r2SCAN predicts that interstitial Fe in Co24Pt5 (space group I-43m) has a change of the cell's net moment with one Fe atom added of 3.01 μB.